Computed values

compound  space group  theory  energy of mixing from InGaO3 and ScGaO3 in the P63/mmc structure [meV/atom]
ScIn3Ga4O12  C2/m  r²SCAN  7.729